## W2MoN3 (Amm2, orthorhombic)
LDA results
remark: doubtful: it includes the strain energy of another functional's geometry
energy relative to the Imm2 ordering with 50% unlike pairs: -0.199 meV per atom